{"compound": "cubic HfO₂", "space_group": "No. 225", "method": "PBEsol", "hole effective mass (harmonic mean over directions) [m_0]": 0.706}
{"compound": "tetragonal CoS₃Sb", "space_group": "No. 99", "method": "LDA", "density of states N(E) averaged over approximately E_F ± 0.2 eV [states/eV per atom]": 0.754}